formula; space group; system; method; density of states within about 0.2 eV of the Fermi level [states/eV per atom]
Hf6CN2; No. 162; (11-20) slab, 11.1 Å thick; vdW-DF3-opt2; 0.928